Computed values

PET-MAD-S 1.6 (machine-learned potential) run on Th2SbO2I (space group P4mm), Cl substituting for I, 1 in 4 finished: energy of substitution = -1.0 eV
LDA run on NbTaS₂Se₂ (space group P6̄m2), Sb substitutional on Nb, 1-in-4 replacement (remark: doubtful: it includes the strain energy of another functional's geometry) finished: energy of substitution = 4.1 eV
LDA run on Hg₂AsI (space group R3m), Cl substitutional on I, 1-in-7 replacement finished: energy of substitution = 0.0 eV
PBEsol run on Ta₂WMoP₄ (tantalum tungsten molybdenum phosphide) (space group Amm2), As substitutional on P (next to 1 Mo, 4 Ta and 1 W), 1-in-12 replacement finished: energy of substitution = 1.0 eV
SevenNet-0 (machine-learned potential) run on MnP-type PtSi, Zn substitutional on Pt, 1-in-16 replacement finished: energy of substitution = 1.5 eV
r2SCAN run on A15 IrTi₃, Hg substitutional on Ir, 1-in-8 replacement (remark: doubtful: it includes the strain energy of another functional's geometry) finished: energy of substitution = 1.8 eV
PET-OMat-S (machine-learned potential) run on NbMoS₂Se₂ (space group P6̄m2), P substitutional on Se, 1-in-8 replacement (remark: doubtful: it includes the strain energy of another functional's geometry) finished: energy of substitution = 1.2 eV
SevenNet-0+D3(BJ) (machine-learned potential) run on HgCdZn₂S₄ (mercury cadmium zinc sulfide) (space group P3m1), Cu substitutional on Zn (site 2 of 2), 1-in-8 replacement finished: energy of substitution = 1.4 eV
LDA run on Ge₅S₇Se₃ (space group P3m1), Sb substitutional on Se (site 2 of 3), 1-in-12 replacement (remark: doubtful: it includes the strain energy of another functional's geometry) finished: energy of substitution = 0.3 eV
MACE-MPA-0 (machine-learned potential) run on GeSi₃ (space group P3m1), P substitutional on Si (next to 1 Ge and 3 Si), 1-in-27 replacement finished: energy of substitution = -0.1 eV
rev-vdW-DF2 run on MoWSe₃Te (space group P3m1), As substitutional on Te, 1-in-4 replacement finished: energy of substitution = 0.5 eV
PBE+D3 run on InGaP2 (space group Pm), C substituting for P (site 4 of 6), 1 in 12 (remark: doubtful: it includes the strain energy of another functional's geometry) finished: energy of substitution = 2.9 eV
PBEsol run on HgZnS₂ (mercury zinc sulfide) (space group P6₃mc), Cl substitutional on S (next to 1 Hg and 3 Zn), 1-in-16 replacement finished: energy of substitution = 0.6 eV
PBE run on GaInAsSb (space group R3m), Ti substitutional on In, 1-in-7 replacement finished: energy of substitution = 0.5 eV
MACE-MPA-0 (machine-learned potential) run on WSnSe₄ (tungsten tin selenide) (space group P6̄m2), In substitutional on Sn, 1-in-4 replacement (remark: doubtful: it includes the strain energy of another functional's geometry) finished: energy of substitution = 0.0 eV
r²SCAN+D3(BJ)-ATM run on Ga₅PAs₄ (space group Cm), Si substitutional on As (site 1 of 4), 1-in-20 replacement (remark: doubtful) finished: energy of substitution = 1.6 eV